DFT results

| Compound | Symmetry | Method | V/N [Å3/atom] |
|---|---|---|---|
| In2SnTe2S3 | P1 | PBEsol | 33.9 |